First-principles data

According to SOGGA, HfMo5Ga2 (P-4m2) (constrained to the HfCr5Ga2 lattice) (remark: doubtful) has a D(E) averaged from about 0.2 eV below to about 0.2 eV above EF of 0.486 states/eV per atom.

At the PBEsol+SOC level, DyAu3Ga2 (P6/mmm) (remark: doubtful) shows a D(E) averaged from about 0.2 eV below to about 0.2 eV above EF of 1.312 states/eV per atom.

At the optPBE-vdW level, InSn (P4/mmm) (ε_[100] = -1%, uniaxial) shows a D(E) averaged from about 0.2 eV below to about 0.2 eV above EF of 0.536 states/eV per atom and a ⟨vF⟩ of 10.52 10⁵ m/s.

At the rSCAN level, A15 Nb3Sn (Pm-3n) (+2% uniaxial strain along [111], other dimensions held) shows a D(E) averaged from about 0.2 eV below to about 0.2 eV above EF of 1.373 states/eV per atom.

At the GGA-PBEsol level, HfAu (P4/mmm) shows a D(E) averaged from about 0.2 eV below to about 0.2 eV above EF of 0.990 states/eV per atom, a ⟨vF⟩ of 5.520 10⁵ m/s, an intraband plasma frequency ωp (isotropic average) of 7.072 eV, a Drude ħω_p (ab-plane component) of 7.486 eV, an intraband plasma energy for polarisation parallel to the c axis of 6.160 eV and a direction-averaged resistivity scaling figure of merit (ρ0λ) of 6.354 10⁻¹⁶ Ω m².

At the BEEF-vdW level, Si4CGe3 (Amm2) shows a D(E) averaged from about 0.2 eV below to about 0.2 eV above EF of 0.069 states/eV per atom.

At the rev-vdW-DF2 level, Nb2IrCo5 (Amm2) shows a D(E) averaged from about 0.2 eV below to about 0.2 eV above EF of 0.909 states/eV per atom.

At the HISS level, B19′ NiTi ([100] axis strained by +2%, remaining dimensions unchanged) shows a D(E) averaged from about 0.2 eV below to about 0.2 eV above EF of 0.282 states/eV per atom, a ⟨vF⟩ of 4.285 10⁵ m/s, a strain energy per atom of 4.375 meV atom⁻¹ and a stress along the uniaxial loading direction (positive for tension) of 5.054 GPa.

According to optB86b-vdW, MgCuInSn (P3m1) has a D(E) averaged from about 0.2 eV below to about 0.2 eV above EF of 0.295 states/eV per atom.

According to GGA-PBEsol, PdInSn (P4_2/mmc) has a D(E) averaged from about 0.2 eV below to about 0.2 eV above EF of 0.351 states/eV per atom, an intraband plasma frequency ωp (isotropic average) of 6.315 eV, a Drude ħω_p (ab-plane component) of 6.374 eV, an intraband plasma energy for polarisation parallel to the c axis of 6.195 eV, a direction-averaged resistivity scaling figure of merit (ρ0λ) of 12.72 10⁻¹⁶ Ω m² and an in-plane ρλ product of 12.41 10⁻¹⁶ Ω m².

According to HSE, Ag3CuAl6 (P-3m1) has a D(E) averaged from about 0.2 eV below to about 0.2 eV above EF of 0.185 states/eV per atom.

According to LDA (VWN), V4PdZn (P4/mmm) has a D(E) averaged from about 0.2 eV below to about 0.2 eV above EF of 1.070 states/eV per atom.